When Al1 Au1 Sc1 in P-6m2, #187 (NM calculation) is calculated with r²SCAN, the V/N is 18.6 Å³/atom.
We ran r²SCAN on F10 Pd3 in C2/m, #12 and found that its magnetic moment is 0.15 μ_B/atom.
When F6 Ge1 Pb1 in R-3m, #166 is calculated with r²SCAN, the energy cost of F2 loss is 6.91 eV per molecule and the first-step weight loss due to F2 release is 19.3 %.
When Bi2SiO5 in P-1 is calculated with r²SCAN, the V/N is 14.5 Å³/atom.
We ran r²SCAN on In1 Sc1 in P4/mmm, #123 and found that its formation enthalpy is -0.56 eV/atom.
When C1 Mn3 Ni1 in Pm-3m, #221 is calculated with r²SCAN, the formation enthalpy is -0.03 eV/atom.
We ran r²SCAN on FeNiSi2 in R3 and found that its crystal density is 6.57 g/cm3, its signed distance to the hull of all other phases (positive above) is -12 meV atom⁻¹, its E_coh per atom is 5.05 eV/atom and its electronic density of states at the Fermi level N(EF) is 0.16 per eV per atom.
When Ba6Ho3AlO12 in P2/c is calculated with HSE06, the crystal density is 6.98 g/cm3 and the signed distance to the hull of all other phases (positive above) is 58 meV atom⁻¹.
We ran PBEsol+DMFT at 600 K with U = 3.7 eV and J = 0.76 eV, paramagnetic on molybdenum trichloride in P63/mcm, #193 (u: 3.7, j: 0.76, double counting: following, kelvin: 600) and found that its paramagnetic DMFT band gap is 1.0 eV, its largest persistent on-site moment along one axis in the paramagnetic DMFT solution is 2.8 Bohr magnetons and its largest single-axis instantaneous local moment from dynamical mean-field theory is 3.01 Bohr magnetons.
We ran r²SCAN+rVV10 on Cu1 In1 S4 Sn1 in Imma, #74 and found that its crystal density is 4.91 g/cm3, its signed distance to the hull of all other phases (positive above) is -27 meV atom⁻¹ and its E_coh per atom is 3.83 eV/atom. In the lab, Cu1 In1 S4 Sn1 (cubic, Fd-3m) shows a density of 4.86 g/cm³ (direct density measurement).
We ran r²SCAN on B2 Cu2 S5 Zn1 in C2, #5 and found that its magnetic moment is 0.00 μ_B/atom.
We ran PBE on Zr3Ti2Si3 in P63/mcm and found that its crystal density is 5.36 g/cm3, its E_coh per atom is 6.21 eV/atom and its electronic density of states at the Fermi level N(EF) is 0.48 per eV per atom.
When As1 P2 Sb1 Se6 in P1, #1 is calculated with vdW-DF-cx, the V/N is 24.9 Å³/atom.
We ran PBE on Ti5Si3C in P63/mcm and found that its crystal density is 4.46 g/cm3, its signed distance to the hull of all other phases (positive above) is -25 meV atom⁻¹, its E_coh per atom is 6.16 eV/atom and its electronic density of states at the Fermi level N(EF) is 0.62 per eV per atom.
When nickel trifluoride in R-3, #148 is calculated with r²SCANh, the formation enthalpy is -2.05 eV/atom.
When Ga6 Ir7 Y4 in Im-3m, #229 (NM calculation) is calculated with r²SCAN, the calculated energy gap is 0.00 eV.